Relaxed structures from a DFT study of Ru at the Σ9 (114)[1-10] symmetric tilt grain boundary in fcc Ir

They can include metastable forms and reference structures, such as a clean host or a free molecule. Learned potentials proposed many of the starting structures, and made any amorphous part.

A periodic cell (Ir199Ru), relaxed in r2SCAN with the first 36 atoms held:
200
Lattice="10.8752 0 0 5.4376 11.5349 0 0 0 23.2829" pbc="T T T"
Ir 4.758 9.458 0.509
Ir 7.477 9.458 0.509
Ir 10.196 9.458 0.509
Ir 12.914 9.458 0.509
Ir 3.399 4.571 0.567
Ir 6.117 4.571 0.567
Ir 8.836 4.571 0.567
Ir 11.555 4.571 0.567
Ir 0.68 0.226 0.78
Ir 3.399 0.226 0.78
Ir 6.117 0.226 0.78
Ir 8.836 0.226 0.78
Ir 6.117 7.232 1.702
Ir 8.836 7.232 1.702
Ir 11.555 7.232 1.702
Ir 14.274 7.232 1.702
Ir 2.039 2.496 1.785
Ir 4.758 2.496 1.785
Ir 7.477 2.496 1.785
Ir 10.196 2.496 1.785
Ir 4.758 4.405 21.476
Ir 7.477 4.405 21.476
Ir 10.196 4.405 21.476
Ir 12.914 4.405 21.476
Ir 6.117 8.802 21.663
Ir 8.836 8.802 21.663
Ir 11.555 8.802 21.663
Ir 14.274 8.802 21.663
Ir 2.039 1.825 22.407
Ir 4.758 1.825 22.407
Ir 7.477 1.825 22.407
Ir 10.196 1.825 22.407
Ir 4.758 6.691 22.827
Ir 7.477 6.691 22.827
Ir 10.196 6.691 22.827
Ir 12.914 6.691 22.827
Ir 6.119 9.695 2.722
Ir 8.837 9.695 2.722
Ir 11.556 9.694 2.723
Ir 14.275 9.694 2.723
Ir 4.758 5.189 2.883
Ir 7.478 5.19 2.882
Ir 10.197 5.19 2.883
Ir 12.915 5.188 2.885
Ir 0.68 0.717 3.384
Ir 3.397 0.717 3.384
Ir 6.117 0.717 3.386
Ir 8.835 0.717 3.386
Ir 4.759 7.767 3.958
Ir 7.478 7.768 3.96
Ir 10.196 7.767 3.958
Ir 12.915 7.769 3.963
Ir 3.4 3.271 4.179
Ir 6.119 3.271 4.178
Ir 8.837 3.271 4.178
Ir 11.556 3.271 4.179
Ir 7.478 10.38 4.891
Ir 10.199 10.38 4.893
Ir 12.916 10.378 4.893
Ir 15.632 10.38 4.893
Ir 3.397 5.843 5.209
Ir 6.117 5.842 5.206
Ir 8.838 5.842 5.206
Ir 11.557 5.843 5.209
Ir 2.041 1.366 5.621
Ir 4.759 1.371 5.617
Ir 7.479 1.365 5.623
Ir 10.199 1.371 5.617
Ir 6.118 8.445 6.21
Ir 8.839 8.445 6.21
Ir 11.561 8.446 6.217
Ir 14.271 8.446 6.217
Ir 2.039 3.89 6.457
Ir 4.758 3.895 6.458
Ir 7.477 3.893 6.458
Ir 10.195 3.895 6.458
Ir 6.118 10.971 7.139
Ir 8.84 10.971 7.139
Ir 11.563 10.963 7.147
Ir 14.27 10.963 7.147
Ir 4.758 6.524 7.491
Ir 7.478 6.524 7.491
Ir 10.198 6.524 7.491
Ir 12.916 6.536 7.504
Ir 3.4 1.954 7.902
Ir 6.118 1.953 7.902
Ir 8.836 1.953 7.902
Ir 11.555 1.954 7.902
Ir 4.744 9.045 8.518
Ir 7.478 9.045 8.517
Ir 10.211 9.045 8.518
Ru 12.915 9.038 8.527
Ir 3.399 4.578 8.632
Ir 6.117 4.58 8.634
Ir 8.837 4.58 8.633
Ir 11.556 4.577 8.632
Ir 2.042 0.091 9.44
Ir 4.765 0.092 9.441
Ir 7.48 0.08 9.436
Ir 10.196 0.092 9.442
Ir 3.399 7.134 9.826
Ir 6.118 7.131 9.83
Ir 8.838 7.131 9.831
Ir 11.558 7.133 9.826
Ir 2.04 2.734 10.019
Ir 4.759 2.734 10.019
Ir 7.478 2.736 10.02
Ir 10.196 2.734 10.019
Ir 6.119 9.703 10.765
Ir 8.84 9.703 10.765
Ir 11.561 9.694 10.761
Ir 14.274 9.694 10.761
Ir 3.398 4.846 11.183
Ir 6.118 4.848 11.183
Ir 8.838 4.848 11.183
Ir 11.558 4.846 11.183
Ir 3.399 2.084 12.149
Ir 6.118 2.083 12.149
Ir 8.836 2.083 12.149
Ir 11.555 2.084 12.149
Ir 4.758 6.97 12.203
Ir 7.478 6.969 12.205
Ir 10.197 6.97 12.202
Ir 12.915 6.97 12.204
Ir 7.479 11.31 12.413
Ir 10.198 11.311 12.413
Ir 12.917 11.306 12.407
Ir 15.636 11.312 12.412
Ir 2.04 4.306 13.344
Ir 4.759 4.306 13.343
Ir 7.478 4.305 13.342
Ir 10.197 4.306 13.342
Ir 6.118 9.044 13.429
Ir 8.838 9.044 13.43
Ir 11.557 9.045 13.428
Ir 14.274 9.045 13.428
Ir 2.039 1.839 14.36
Ir 4.758 1.84 14.36
Ir 7.477 1.84 14.361
Ir 10.195 1.84 14.36
Ir 3.4 6.352 14.52
Ir 6.119 6.35 14.521
Ir 8.837 6.351 14.521
Ir 11.556 6.351 14.52
Ir 7.478 10.82 15.024
Ir 10.197 10.82 15.025
Ir 12.915 10.82 15.024
Ir 15.634 10.82 15.024
Ir 3.398 3.766 15.6
Ir 6.117 3.766 15.6
Ir 8.836 3.766 15.6
Ir 11.555 3.766 15.6
Ir 4.758 8.266 15.82
Ir 7.477 8.266 15.82
Ir 10.196 8.266 15.82
Ir 12.915 8.266 15.822
Ir 0.68 1.157 16.53
Ir 3.399 1.157 16.53
Ir 6.118 1.156 16.53
Ir 8.836 1.156 16.53
Ir 4.759 5.694 16.842
Ir 7.477 5.694 16.842
Ir 10.196 5.694 16.842
Ir 12.915 5.694 16.843
Ir 6.118 10.168 17.262
Ir 8.837 10.168 17.262
Ir 11.556 10.168 17.262
Ir 14.275 10.168 17.262
Ir 2.04 3.094 17.851
Ir 4.758 3.094 17.851
Ir 7.477 3.093 17.851
Ir 10.196 3.094 17.851
Ir 6.117 7.64 18.099
Ir 8.836 7.64 18.099
Ir 11.555 7.64 18.099
Ir 14.274 7.64 18.099
Ir 2.039 0.563 18.779
Ir 4.758 0.563 18.779
Ir 7.477 0.563 18.779
Ir 10.196 0.563 18.779
Ir 3.399 5.015 19.129
Ir 6.118 5.015 19.13
Ir 8.836 5.015 19.13
Ir 11.555 5.015 19.13
Ir 4.758 9.579 19.543
Ir 7.477 9.579 19.543
Ir 10.196 9.579 19.543
Ir 12.915 9.579 19.544
Ir 3.398 2.49 20.16
Ir 6.117 2.49 20.16
Ir 8.835 2.49 20.16
Ir 11.554 2.49 20.16
Ir 4.757 6.955 20.277
Ir 7.476 6.956 20.277
Ir 10.195 6.955 20.277
Ir 12.914 6.955 20.277
Ir 6.117 11.437 21.081
Ir 8.836 11.437 21.081
Ir 11.555 11.437 21.081
Ir 14.274 11.437 21.081

A periodic cell (Ir199Ru), relaxed in r2SCAN with the first 36 atoms held:
200
Lattice="10.8752 0 0 5.4376 11.5349 0 0 0 23.2829" pbc="T T T"
Ir 4.758 9.458 0.509
Ir 7.477 9.458 0.509
Ir 10.196 9.458 0.509
Ir 12.914 9.458 0.509
Ir 3.399 4.571 0.567
Ir 6.117 4.571 0.567
Ir 8.836 4.571 0.567
Ir 11.555 4.571 0.567
Ir 0.68 0.226 0.78
Ir 3.399 0.226 0.78
Ir 6.117 0.226 0.78
Ir 8.836 0.226 0.78
Ir 6.117 7.232 1.702
Ir 8.836 7.232 1.702
Ir 11.555 7.232 1.702
Ir 14.274 7.232 1.702
Ir 2.039 2.496 1.785
Ir 4.758 2.496 1.785
Ir 7.477 2.496 1.785
Ir 10.196 2.496 1.785
Ir 4.758 4.405 21.476
Ir 7.477 4.405 21.476
Ir 10.196 4.405 21.476
Ir 12.914 4.405 21.476
Ir 6.117 8.802 21.663
Ir 8.836 8.802 21.663
Ir 11.555 8.802 21.663
Ir 14.274 8.802 21.663
Ir 2.039 1.825 22.407
Ir 4.758 1.825 22.407
Ir 7.477 1.825 22.407
Ir 10.196 1.825 22.407
Ir 4.758 6.691 22.827
Ir 7.477 6.691 22.827
Ir 10.196 6.691 22.827
Ir 12.914 6.691 22.827
Ir 6.118 9.695 2.722
Ir 8.837 9.695 2.722
Ir 11.556 9.695 2.722
Ir 14.275 9.695 2.722
Ir 4.759 5.19 2.883
Ir 7.478 5.19 2.883
Ir 10.197 5.19 2.883
Ir 12.915 5.19 2.883
Ir 0.679 0.718 3.384
Ir 3.398 0.718 3.384
Ir 6.116 0.718 3.384
Ir 8.835 0.718 3.384
Ir 4.759 7.769 3.961
Ir 7.477 7.769 3.961
Ir 10.196 7.769 3.961
Ir 12.915 7.769 3.961
Ir 3.4 3.271 4.179
Ir 6.119 3.271 4.179
Ir 8.837 3.272 4.179
Ir 11.556 3.272 4.179
Ir 7.478 10.38 4.89
Ir 10.197 10.38 4.89
Ir 12.915 10.38 4.89
Ir 15.634 10.38 4.89
Ir 3.399 5.843 5.206
Ir 6.118 5.843 5.207
Ir 8.837 5.843 5.207
Ir 11.556 5.843 5.206
Ir 2.041 1.368 5.62
Ir 4.76 1.368 5.62
Ir 7.479 1.369 5.619
Ir 10.197 1.369 5.619
Ir 6.119 8.444 6.211
Ir 8.837 8.444 6.211
Ir 11.556 8.444 6.211
Ir 14.275 8.444 6.211
Ir 2.039 3.894 6.457
Ir 4.758 3.896 6.458
Ir 7.476 3.896 6.459
Ir 10.195 3.896 6.458
Ir 6.119 10.972 7.139
Ir 8.838 10.972 7.139
Ir 11.557 10.972 7.139
Ir 14.276 10.972 7.139
Ir 4.759 6.524 7.494
Ir 7.478 6.524 7.494
Ir 10.197 6.524 7.494
Ir 12.915 6.524 7.493
Ir 3.4 1.957 7.899
Ir 6.118 1.957 7.899
Ir 8.836 1.957 7.899
Ir 11.555 1.957 7.899
Ir 4.759 9.046 8.521
Ir 7.478 9.046 8.521
Ir 10.196 9.046 8.521
Ir 12.915 9.046 8.522
Ir 3.397 4.581 8.635
Ir 6.117 4.58 8.635
Ir 8.837 4.58 8.635
Ir 11.557 4.581 8.635
Ir 2.042 0.099 9.44
Ir 4.761 0.099 9.44
Ir 7.48 0.097 9.44
Ir 10.199 0.099 9.44
Ir 3.398 7.133 9.841
Ir 6.118 7.133 9.842
Ir 8.838 7.133 9.842
Ir 11.557 7.133 9.841
Ir 2.04 2.734 10.015
Ir 4.761 2.733 10.016
Ir 7.477 2.733 10.017
Ir 10.194 2.733 10.016
Ir 6.121 9.715 10.769
Ir 8.838 9.715 10.769
Ir 11.557 9.713 10.769
Ir 14.277 9.714 10.769
Ir 3.398 4.838 11.189
Ir 6.118 4.841 11.186
Ir 8.837 4.841 11.186
Ir 11.557 4.838 11.189
Ir 3.395 2.124 12.154
Ir 6.118 2.095 12.152
Ir 8.836 2.095 12.152
Ir 11.559 2.124 12.154
Ir 12.915 6.93 12.223
Ir 4.756 6.955 12.213
Ir 7.477 6.959 12.213
Ir 10.199 6.955 12.213
Ir 7.479 11.329 12.417
Ir 10.196 11.32 12.419
Ir 12.917 11.317 12.417
Ir 15.638 11.32 12.419
Ru 2.04 4.301 13.337
Ir 4.75 4.305 13.347
Ir 7.478 4.303 13.346
Ir 10.206 4.305 13.347
Ir 6.117 9.041 13.425
Ir 8.838 9.041 13.425
Ir 11.557 9.037 13.428
Ir 14.273 9.037 13.428
Ir 2.039 1.847 14.362
Ir 4.755 1.838 14.361
Ir 7.476 1.839 14.362
Ir 10.198 1.838 14.361
Ir 3.394 6.334 14.525
Ir 6.117 6.346 14.527
Ir 8.838 6.346 14.526
Ir 11.561 6.334 14.525
Ir 7.478 10.81 15.024
Ir 10.196 10.818 15.025
Ir 12.915 10.816 15.024
Ir 15.634 10.818 15.025
Ir 3.393 3.769 15.593
Ir 6.116 3.764 15.602
Ir 8.837 3.764 15.602
Ir 11.56 3.769 15.593
Ir 4.76 8.268 15.823
Ir 7.477 8.264 15.822
Ir 10.194 8.268 15.823
Ir 12.915 8.262 15.817
Ir 0.68 1.156 16.529
Ir 3.398 1.156 16.529
Ir 6.117 1.155 16.531
Ir 8.837 1.155 16.531
Ir 4.758 5.692 16.846
Ir 7.477 5.693 16.843
Ir 10.196 5.691 16.846
Ir 12.915 5.691 16.845
Ir 6.117 10.167 17.262
Ir 8.837 10.167 17.263
Ir 11.556 10.166 17.262
Ir 14.274 10.166 17.262
Ir 2.039 3.092 17.85
Ir 4.759 3.091 17.855
Ir 7.477 3.092 17.852
Ir 10.195 3.091 17.855
Ir 6.117 7.638 18.101
Ir 8.836 7.639 18.101
Ir 11.555 7.638 18.099
Ir 14.273 7.638 18.099
Ir 2.039 0.56 18.776
Ir 4.757 0.561 18.779
Ir 7.477 0.562 18.779
Ir 10.196 0.561 18.779
Ir 3.399 5.013 19.13
Ir 6.118 5.014 19.131
Ir 8.836 5.014 19.131
Ir 11.555 5.013 19.131
Ir 4.758 9.578 19.544
Ir 7.477 9.578 19.544
Ir 10.196 9.578 19.544
Ir 12.914 9.578 19.544
Ir 3.397 2.489 20.16
Ir 6.116 2.489 20.16
Ir 8.836 2.489 20.16
Ir 11.555 2.488 20.16
Ir 4.757 6.954 20.277
Ir 7.476 6.955 20.278
Ir 10.195 6.954 20.278
Ir 12.914 6.954 20.277
Ir 6.117 11.437 21.082
Ir 8.836 11.437 21.082
Ir 11.555 11.436 21.082
Ir 14.274 11.436 21.081

A periodic cell (Ir199Ru), relaxed in r2SCAN with the first 36 atoms held:
200
Lattice="10.8752 0 0 5.4376 11.5349 0 0 0 23.2829" pbc="T T T"
Ir 4.758 9.458 0.509
Ir 7.477 9.458 0.509
Ir 10.196 9.458 0.509
Ir 12.914 9.458 0.509
Ir 3.399 4.571 0.567
Ir 6.117 4.571 0.567
Ir 8.836 4.571 0.567
Ir 11.555 4.571 0.567
Ir 0.68 0.226 0.78
Ir 3.399 0.226 0.78
Ir 6.117 0.226 0.78
Ir 8.836 0.226 0.78
Ir 6.117 7.232 1.702
Ir 8.836 7.232 1.702
Ir 11.555 7.232 1.702
Ir 14.274 7.232 1.702
Ir 2.039 2.496 1.785
Ir 4.758 2.496 1.785
Ir 7.477 2.496 1.785
Ir 10.196 2.496 1.785
Ir 4.758 4.405 21.476
Ir 7.477 4.405 21.476
Ir 10.196 4.405 21.476
Ir 12.914 4.405 21.476
Ir 6.117 8.802 21.663
Ir 8.836 8.802 21.663
Ir 11.555 8.802 21.663
Ir 14.274 8.802 21.663
Ir 2.039 1.825 22.407
Ir 4.758 1.825 22.407
Ir 7.477 1.825 22.407
Ir 10.196 1.825 22.407
Ir 4.758 6.691 22.827
Ir 7.477 6.691 22.827
Ir 10.196 6.691 22.827
Ir 12.914 6.691 22.827
Ir 6.118 9.695 2.723
Ir 8.838 9.694 2.723
Ir 11.556 9.694 2.723
Ir 14.274 9.694 2.723
Ir 4.759 5.186 2.881
Ir 7.478 5.187 2.881
Ir 10.196 5.187 2.882
Ir 12.916 5.187 2.882
Ir 0.679 0.717 3.384
Ir 3.398 0.716 3.386
Ir 6.117 0.716 3.387
Ir 8.835 0.716 3.386
Ir 4.758 7.767 3.96
Ir 7.478 7.767 3.96
Ir 10.197 7.766 3.961
Ir 12.914 7.766 3.961
Ir 3.4 3.269 4.18
Ir 6.119 3.269 4.181
Ir 8.837 3.269 4.18
Ir 11.556 3.269 4.18
Ir 7.478 10.379 4.892
Ir 10.197 10.378 4.893
Ir 12.915 10.378 4.893
Ir 15.634 10.38 4.892
Ir 3.4 5.839 5.204
Ir 6.118 5.839 5.203
Ir 8.836 5.839 5.204
Ir 11.556 5.837 5.207
Ir 2.041 1.366 5.623
Ir 4.76 1.364 5.626
Ir 7.479 1.364 5.626
Ir 10.198 1.366 5.623
Ir 6.119 8.442 6.209
Ir 8.836 8.441 6.205
Ir 11.556 8.441 6.21
Ir 14.277 8.441 6.205
Ir 2.04 3.893 6.459
Ir 4.759 3.891 6.461
Ir 7.476 3.891 6.461
Ir 10.195 3.893 6.459
Ir 6.119 10.971 7.144
Ir 8.841 10.971 7.146
Ir 11.557 10.968 7.148
Ir 14.273 10.971 7.146
Ir 4.759 6.519 7.489
Ir 7.478 6.519 7.488
Ir 10.197 6.521 7.492
Ir 12.915 6.521 7.492
Ir 6.118 1.949 7.91
Ir 3.396 1.958 7.903
Ir 8.84 1.958 7.903
Ir 11.556 1.951 7.907
Ir 4.758 9.044 8.517
Ir 7.479 9.044 8.517
Ir 10.202 9.045 8.526
Ir 12.91 9.045 8.526
Ir 3.399 4.576 8.636
Ir 6.118 4.574 8.636
Ir 8.836 4.576 8.636
Ir 11.555 4.569 8.632
Ir 2.046 0.09 9.448
Ir 10.195 0.09 9.448
Ir 4.772 0.073 9.475
Ir 7.47 0.073 9.476
Ir 3.399 7.126 9.825
Ir 6.119 7.125 9.826
Ir 8.838 7.126 9.825
Ir 11.556 7.132 9.826
Ir 2.04 2.734 10.023
Ir 4.758 2.732 10.023
Ir 7.479 2.731 10.023
Ir 10.196 2.734 10.023
Ir 6.12 9.691 10.771
Ir 8.839 9.691 10.769
Ru 11.558 9.683 10.769
Ir 14.276 9.69 10.769
Ir 3.398 4.855 11.185
Ir 6.118 4.852 11.185
Ir 8.839 4.855 11.185
Ir 11.556 4.859 11.184
Ir 3.4 2.078 12.152
Ir 6.118 2.072 12.152
Ir 8.835 2.078 12.152
Ir 11.555 2.08 12.152
Ir 4.759 6.979 12.201
Ir 7.477 6.979 12.202
Ir 10.199 7.004 12.191
Ir 12.912 7.004 12.191
Ir 7.48 11.308 12.408
Ir 10.202 11.297 12.396
Ir 12.913 11.297 12.396
Ir 15.635 11.308 12.408
Ir 2.039 4.304 13.341
Ir 4.758 4.305 13.341
Ir 7.479 4.305 13.341
Ir 10.198 4.304 13.341
Ir 6.119 9.048 13.438
Ir 8.838 9.05 13.437
Ir 14.274 9.049 13.438
Ir 11.556 9.071 13.427
Ir 2.039 1.841 14.362
Ir 4.758 1.843 14.364
Ir 7.476 1.843 14.364
Ir 10.195 1.841 14.362
Ir 3.398 6.353 14.514
Ir 6.118 6.353 14.517
Ir 8.839 6.353 14.514
Ir 11.556 6.353 14.513
Ir 7.479 10.825 15.026
Ir 10.197 10.826 15.026
Ir 12.915 10.826 15.027
Ir 15.633 10.825 15.026
Ir 3.398 3.77 15.599
Ir 6.117 3.771 15.6
Ir 8.837 3.77 15.599
Ir 11.555 3.769 15.599
Ir 4.758 8.268 15.819
Ir 7.478 8.268 15.819
Ir 10.196 8.267 15.821
Ir 12.915 8.267 15.821
Ir 0.68 1.16 16.532
Ir 3.399 1.159 16.532
Ir 6.118 1.157 16.531
Ir 8.836 1.159 16.531
Ir 4.758 5.696 16.84
Ir 7.478 5.696 16.84
Ir 10.197 5.697 16.84
Ir 12.915 5.697 16.84
Ir 6.118 10.17 17.263
Ir 8.837 10.169 17.264
Ir 11.556 10.168 17.265
Ir 14.275 10.169 17.264
Ir 2.039 3.096 17.852
Ir 4.758 3.095 17.852
Ir 7.477 3.095 17.852
Ir 10.196 3.096 17.852
Ir 6.117 7.641 18.099
Ir 8.836 7.641 18.099
Ir 11.555 7.641 18.1
Ir 14.274 7.641 18.099
Ir 2.039 0.565 18.779
Ir 4.758 0.565 18.78
Ir 7.477 0.565 18.78
Ir 10.196 0.565 18.779
Ir 3.399 5.016 19.128
Ir 6.118 5.017 19.127
Ir 8.837 5.017 19.128
Ir 11.555 5.017 19.128
Ir 4.758 9.58 19.543
Ir 7.477 9.58 19.543
Ir 10.196 9.58 19.544
Ir 12.914 9.579 19.543
Ir 3.398 2.491 20.16
Ir 6.117 2.491 20.16
Ir 8.836 2.491 20.16
Ir 11.554 2.491 20.16
Ir 4.758 6.956 20.277
Ir 7.476 6.956 20.277
Ir 10.195 6.955 20.278
Ir 12.914 6.955 20.278
Ir 6.117 11.437 21.082
Ir 8.836 11.437 21.082
Ir 11.555 11.437 21.081
Ir 14.274 11.437 21.082

A periodic cell (Ir199Ru), relaxed in r2SCAN with the first 36 atoms held:
200
Lattice="10.8752 0 0 5.4376 11.5349 0 0 0 23.2829" pbc="T T T"
Ir 4.758 9.458 0.509
Ir 7.477 9.458 0.509
Ir 10.196 9.458 0.509
Ir 12.914 9.458 0.509
Ir 3.399 4.571 0.567
Ir 6.117 4.571 0.567
Ir 8.836 4.571 0.567
Ir 11.555 4.571 0.567
Ir 0.68 0.226 0.78
Ir 3.399 0.226 0.78
Ir 6.117 0.226 0.78
Ir 8.836 0.226 0.78
Ir 6.117 7.232 1.702
Ir 8.836 7.232 1.702
Ir 11.555 7.232 1.702
Ir 14.274 7.232 1.702
Ir 2.039 2.496 1.785
Ir 4.758 2.496 1.785
Ir 7.477 2.496 1.785
Ir 10.196 2.496 1.785
Ir 4.758 4.405 21.476
Ir 7.477 4.405 21.476
Ir 10.196 4.405 21.476
Ir 12.914 4.405 21.476
Ir 6.117 8.802 21.663
Ir 8.836 8.802 21.663
Ir 11.555 8.802 21.663
Ir 14.274 8.802 21.663
Ir 2.039 1.825 22.407
Ir 4.758 1.825 22.407
Ir 7.477 1.825 22.407
Ir 10.196 1.825 22.407
Ir 4.758 6.691 22.827
Ir 7.477 6.691 22.827
Ir 10.196 6.691 22.827
Ir 12.914 6.691 22.827
Ir 6.119 9.694 2.723
Ir 8.837 9.694 2.723
Ir 11.556 9.694 2.723
Ir 14.275 9.694 2.723
Ir 4.759 5.188 2.883
Ir 7.478 5.189 2.882
Ir 10.196 5.189 2.883
Ir 12.915 5.188 2.883
Ir 0.68 0.717 3.385
Ir 3.397 0.717 3.385
Ir 6.115 0.718 3.385
Ir 8.837 0.718 3.385
Ir 4.758 7.767 3.96
Ir 7.477 7.766 3.961
Ir 10.197 7.767 3.96
Ir 12.915 7.768 3.96
Ir 3.4 3.27 4.18
Ir 6.119 3.271 4.181
Ir 8.837 3.271 4.181
Ir 11.556 3.27 4.18
Ir 7.478 10.377 4.893
Ir 10.196 10.379 4.891
Ir 12.915 10.38 4.891
Ir 15.635 10.38 4.891
Ir 3.399 5.841 5.206
Ir 6.117 5.84 5.205
Ir 8.838 5.84 5.205
Ir 11.556 5.841 5.206
Ir 2.041 1.366 5.624
Ir 4.762 1.368 5.618
Ir 7.479 1.368 5.622
Ir 10.196 1.368 5.618
Ir 6.118 8.443 6.21
Ir 8.838 8.443 6.21
Ir 11.557 8.443 6.211
Ir 14.275 8.443 6.211
Ir 2.039 3.892 6.458
Ir 4.756 3.894 6.46
Ir 7.477 3.896 6.461
Ir 10.197 3.894 6.46
Ir 6.12 10.973 7.142
Ir 8.837 10.973 7.142
Ir 11.556 10.973 7.141
Ir 14.276 10.973 7.141
Ir 4.76 6.524 7.49
Ir 7.478 6.52 7.49
Ir 10.196 6.524 7.49
Ir 12.915 6.519 7.492
Ir 3.39 1.956 7.919
Ir 6.115 1.957 7.903
Ir 8.84 1.957 7.903
Ir 11.565 1.956 7.919
Ir 4.759 9.044 8.52
Ir 7.478 9.036 8.517
Ir 10.196 9.044 8.52
Ir 12.915 9.044 8.519
Ir 3.392 4.568 8.637
Ir 6.115 4.578 8.635
Ir 8.839 4.578 8.635
Ir 11.562 4.568 8.637
Ir 2.042 0.108 9.449
Ir 4.759 0.098 9.445
Ir 7.48 0.096 9.443
Ir 10.201 0.099 9.445
Ir 3.4 7.126 9.835
Ir 6.117 7.128 9.835
Ir 8.838 7.128 9.835
Ir 11.556 7.125 9.835
Ru 2.04 2.742 10.017
Ir 4.753 2.736 10.02
Ir 7.477 2.734 10.019
Ir 10.201 2.736 10.02
Ir 6.121 9.706 10.765
Ir 8.838 9.706 10.765
Ir 11.557 9.706 10.766
Ir 14.277 9.706 10.766
Ir 3.395 4.839 11.181
Ir 6.117 4.846 11.184
Ir 8.839 4.846 11.184
Ir 11.56 4.839 11.181
Ir 3.391 2.094 12.141
Ir 11.563 2.094 12.141
Ir 6.116 2.092 12.15
Ir 8.838 2.092 12.15
Ir 4.76 6.975 12.207
Ir 7.477 6.965 12.208
Ir 10.194 6.976 12.207
Ir 12.915 6.962 12.208
Ir 7.479 11.32 12.404
Ir 10.197 11.317 12.412
Ir 12.917 11.316 12.413
Ir 15.637 11.317 12.412
Ir 2.04 4.302 13.342
Ir 4.758 4.304 13.343
Ir 7.478 4.305 13.343
Ir 10.197 4.303 13.343
Ir 6.118 9.046 13.428
Ir 8.837 9.045 13.429
Ir 11.556 9.044 13.428
Ir 14.274 9.044 13.428
Ir 2.039 1.838 14.359
Ir 4.758 1.838 14.361
Ir 7.476 1.839 14.36
Ir 10.195 1.838 14.361
Ir 3.399 6.349 14.521
Ir 6.117 6.349 14.522
Ir 8.838 6.349 14.522
Ir 11.556 6.348 14.521
Ir 7.478 10.818 15.022
Ir 10.196 10.82 15.024
Ir 12.915 10.82 15.024
Ir 15.635 10.82 15.023
Ir 3.399 3.765 15.6
Ir 6.117 3.766 15.6
Ir 8.836 3.766 15.6
Ir 11.555 3.765 15.6
Ir 4.758 8.266 15.82
Ir 7.477 8.266 15.82
Ir 10.196 8.266 15.82
Ir 12.915 8.266 15.82
Ir 0.68 1.156 16.53
Ir 3.398 1.156 16.53
Ir 6.116 1.157 16.53
Ir 8.838 1.157 16.529
Ir 4.758 5.693 16.844
Ir 7.477 5.693 16.843
Ir 10.196 5.693 16.843
Ir 12.915 5.693 16.843
Ir 6.118 10.167 17.262
Ir 8.837 10.167 17.262
Ir 11.556 10.168 17.262
Ir 14.274 10.168 17.262
Ir 2.039 3.093 17.852
Ir 4.758 3.093 17.852
Ir 7.477 3.093 17.852
Ir 10.196 3.093 17.852
Ir 6.117 7.639 18.099
Ir 8.836 7.639 18.099
Ir 11.555 7.64 18.099
Ir 14.273 7.64 18.099
Ir 2.039 0.563 18.779
Ir 4.758 0.563 18.779
Ir 7.477 0.563 18.776
Ir 10.195 0.563 18.778
Ir 3.398 5.014 19.13
Ir 6.117 5.014 19.13
Ir 8.836 5.014 19.13
Ir 11.555 5.014 19.13
Ir 4.758 9.579 19.543
Ir 7.477 9.578 19.543
Ir 10.196 9.578 19.543
Ir 12.915 9.579 19.543
Ir 3.398 2.49 20.16
Ir 6.117 2.489 20.16
Ir 8.835 2.489 20.16
Ir 11.554 2.49 20.16
Ir 4.757 6.955 20.277
Ir 7.476 6.955 20.277
Ir 10.195 6.955 20.277
Ir 12.914 6.955 20.277
Ir 6.117 11.437 21.081
Ir 8.836 11.437 21.081
Ir 11.555 11.437 21.081
Ir 14.274 11.437 21.081
